Simulation summary

| formula | space group | system | method | remark | result |
|---|---|---|---|---|---|
| Y2Ru3Pt | R-3m, #166 | - | r2SCAN | - | avg. Bader vol. (Y) 14.3 Å^3; avg. Bader vol. (Ru) 18.9 Å^3; avg. Bader vol. (Pt) 21.9 Å^3 |
| Sr2PdCu4Sb3 | P-4m2, #115 | - | r2SCAN | - | σ_abs/V for a small spherical nanoparticle in water at λ = 400–700 nm 16 μm²/μm³; σ_abs/V for a small spherical nanoparticle in water at λ = 700–1350 nm 8.0 μm²/μm³ |
| PrSCl | P21/c, #14 | - | r2SCAN+rVV10 | - | magnitude of CQ(Cl) 8.99 MHz; highest pure quadrupole resonance frequency of chlorine 4.93 MHz |
| Li2(SH)(SeH) | Pm, #6 | - | r2SCAN | - | principal EFG component Vzz at the Li site 0.026 ×10²¹ V/m²; asymmetry parameter of the electric field gradient at Li 0.58; magnitude of CQ(Li) 0.026 MHz; highest pure quadrupole resonance frequency of lithium 0.013 MHz; principal EFG component Vzz at the Se site 40.5 ×10²¹ V/m²; asymmetry parameter of the electric field gradient at Se 0.10 |
| Cu2AgAu3 | P4/mmm, #123 | - | r2SCAN | metallic, and in good metals electrons carry most of the heat | electronic thermal conductivity κe at 300 K estimated using the Wiedemann-Franz law 240 W/m·K; B/G ratio 5.15; compressional wave velocity 3.52 km/s; transverse sound velocity 1.38 km/s; mean acoustic wave velocity 1.57 km/s; characteristic Debye temperature Θ 187 K; minimum lattice thermal conductivity κ_min 0.56 W/m·K |
| TeSe2 | P1, #1 | - | r2SCAN+rVV10 | - | me* at 20° from the (010) plane normal 0.24 mₑ; effective mass of conduction electrons along a direction inclined 16° to the reciprocal lattice vector a* 0.81 mₑ; electron effective mass along a direction 11° from [11−1] 1.1 mₑ |
| Mg5WIr6 | Immm, #71 | 193Ir nuclear gamma resonance (NGR) spectrum | r2SCAN | - | site-averaged isomer shift δIS (rel. to Ir metal) 0.06 mm/s |
| Mn2AlCr3Se8 | R-3m, #166 | - | r2SCAN | - | me* (∥ ab) 0.69 mₑ; electron mass parallel to the c-axis 0.41 mₑ |
| SrMn3I8 | R-3m, #166 | - | r2SCAN+U+rVV10 | - | Mn 3d orbital occupancy per atom 5.3; manganese 3d band centre (filled states only, valence band top at zero) -3.77 eV; I 5p orbital occupancy per atom 5.6; iodine 5p band centre (filled states only, valence band top at zero) -1.59 eV |
| C2H2CdIN3S | Pbcn | - | r2SCAN+rVV10 | - | hole effective mass along [001] 4.8 mₑ; mh* along b 21 mₑ; a-axis hole effective mass 40 mₑ |
| Sr5P4 | Cmce | - | r2SCAN+rVV10 | - | B0 47 GPa |
| BaLaSn | I4/mmm, #139 | - | r2SCAN | - | magnitude of CQ(La) 98.5 MHz; highest pure quadrupole resonance frequency of lanthanum 20.9 MHz; principal EFG component Vzz at the Sn site -4.67 ×10²¹ V/m²; asymmetry parameter of the electric field gradient at Sn 0.00 |